DFT results

r2SCANh gives Mn2BO4 (Pnma) a computed band gap of 2.00 eV.